First-principles data

## NiCo3Ge3Si (space group R3), -1.6% biaxial strain in the (10-10) plane
HSE06 results
computed band gap: 0.0 eV